Simulation summary

WTiO4 (I-4m2), (100) surface, 3.9 Å film by DFT (PBE) → surface energy 0.70 J/m²
YAlO3 (R-3c), (11-20) surface, 10.6 Å film by DFT (PBE) → surface energy 1.22 J/m²
MoW(010) (No. 65), 6.8 Å film by EAM (force field) → surface energy 2.38 J/m²
Mo2GeSi3(010) (No. 38), 4.6 Å film by r2SCAN meta-GGA (remark: doubtful: it includes the strain energy of another functional's geometry) → surface energy 2.06 J/m²
WC-type NbN(11-20) (No. 187), 8.8 Å film by PET-MAD-S 1.6 (machine-learned potential) → surface energy 3.32 J/m²
β-AlAgO2(010), 10.3 Å film by DFT (PBEsol) → surface energy 1.43 J/m²
TaSiC2(11-20) (No. 156), 9.6 Å film by DFT (PBEsol) → surface energy 2.08 J/m²
Hf2CN(110) (No. 123), 6.9 Å film by DFT (PBE) → surface energy 1.57 J/m²